LAK ΔSCF on r2SCAN geometries gives a metal with a share of the trapped electrons at an O vacancy (charge 0) in amorphous In-Ga-Zn-O (In:Ga:Zn = 1:2:1) (remark: not checked against measurements; a learned potential made the glass; some sites include a lasting rearrangement of the glass) a core-level Ga 2p binding-energy shift (relative to its element's mean in the defect-free film, mean over 38 sites where that is Ga) of -0.35 eV, a core-level Ga 2p binding-energy shift (relative to its element's mean in the defect-free film, lowest of 38 sites where that is Ga) of -0.81 eV, a core-level Ga 2p binding-energy shift (relative to its element's mean in the defect-free film, highest of 38 sites where that is Ga) of 0.08 eV, a scatter (1σ) of the core-level Ga 2p binding-energy shift (over 38 sites where that is Ga) of 0.24 eV, a core-level Ga 2p binding-energy shift (relative to its element's mean in the defect-free film, mean over the 35 sites where it's bonded to 3 O) of -0.35 eV and a core-level Ga 2p binding-energy shift (relative to its element's mean in the defect-free film, mean over the 3 sites where it's bonded to 4 O) of -0.35 eV.

rev-vdW-DF2 predicts that the band of the rock of CH2 bonded to O and Ru (mixed with the twist of CH2 bonded to O and Ru; one mode per cell) at the reacting site after the step OMe* → H2C=O* + H* (earlier: OMe is adsorbed alone) on pristine Ru(0001) slab (lateral cell size 1.0 nm²) (remark: such values missed their lab check in r2SCAN+rVV10; the product may have lower forms) has a harmonic wavenumber of 623 cm-1.

DFT (r2SCAN) gives an O atom (bonded to 2 In and 2 Zn; 3.11 Å from the defect) at an O vacancy with one H 2.6 Å away (charge +1; as H on metal; the missing O was bonded to 1 In and 3 Zn; the metals nearest to the vacant site are Zn at 2.4 Å, Zn at 2.6 Å, Zn at 2.7 Å, In at 2.9 Å and Zn at 3.1 Å) in amorphous In-Zn oxide (In:Zn = 1:5) (remark: not checked against measurements; a learned potential made the glass; includes a lasting rearrangement of the glass; without the cell's charged background, about 0.2 eV higher per unit of positive charge; with the core hole its sign may differ) an initial-state O 1s binding-energy shift (relative to its element's mean in the defect-free film) of 0.58 eV and an initial-state O 1s binding-energy shift (relative to the same atom without the defect) of 0.35 eV.

r2SCAN+rVV10 gives one N atom on free-standing monolayer h-BN with a four-atom hole (one N and its three neighbours) whose 6 rim atoms each carry one H (remark: not checked against measurements) a further energy gain over its best ordinary site (at a site where it displaces an atom of the sheet, at coarser settings) of 0.89 eV.

DFT (PBEsol) predicts that Co_4/GaN(10-10) (clean surface) (lowest total energy among the structures sampled, no cluster-surface reaction) (remark: the same calculation in r2SCAN+rVV10 missed its lab check; the intact adatom is only metastable; the flat form isn't level) has a binding energy per atom against isolated adatoms (positive if bound) of 0.93 eV and an energy to detach one atom as an isolated adatom of 1.13 eV.

DFT (r2SCAN) gives cubic CdTe (cadmium telluride) (space group F-43m) ((110) equi-biaxial tensile straining with free Poisson relaxation perpendicular to the plane) (remark: past the first instability in r2SCAN) a strain normal to the plane (at 12% biaxial strain) of -6.7 %, a strain normal to the plane (at 14% biaxial strain) of -7.0 %, a strain normal to the plane (at 16% biaxial strain) of -7.0 % and a strain normal to the plane (at 18% biaxial strain) of -6.8 %.

DFT (r2SCAN) gives Se substituted for the threefold N of a dangling bond backed by two Ga and one Al, near the interface of Si3N4 with the polar faces of Al0.25Ga0.75N (depth 1.1 Å in the Al0.25Ga0.75N, N-polar (000-1) face against Si3N4, interface 2) (remark: one site in one model; one charge is only metastable; the carrier is trapped on other atoms nearby; the same calculation in HSE06 missed its lab check) a transition level above valence band of Al0.25Ga0.75N (-1/-2) of 3.13 eV.

hybrid DFT (HSE06) predicts that V_Si near the interface of SiO2 on the polar faces of 4H-SiC, model 3 (z = 3.2 Å on the 4H-SiC side of interface 1 (Si-face (0001) 4H-SiC against SiO2), bonded to 4 C atoms) (remark: one site in one model; this method missed its lab check) has an isotropic C-13 hyperfine coupling of the atom with the most spin (charge state -1) of 24.2 MHz.